Calculated properties

a-SiO2 with an OH site density of 4.1 sites/nm², reaction Ru(dmbd)(CO)3 → Ru(dmbd)(CO)2* + CO (Ru(dmbd)(CO)3 = tricarbonyl(2,3-dimethylbutadiene)ruthenium) at a full inhibitor layer of acetic acid (bound by AcOH + OH* → C2H3O2* + H2O; 3.4 per nm²), less one molecule per cell,, surface cell area 1.45 nm²
functional: r2SCAN+rVV10
remark: one patch of a glass that a learned potential made; the slab has a lower form
interatomic distance between the reacting ruthenium and oxygen atoms at the transition state: 2.80 Å
interatomic distance between the reacting ruthenium and carbon atoms at the transition state: 3.01 Å